First-principles data

Task: estimate the PBEsol result for In2GaAlO6 (Cm) (remark: doubtful: the cell and its end members may not have kept one structure).
Answer: alloy formation enthalpy from the Cm parent compounds Ga3AlO6 and In3AlO6 14.48 meV/atom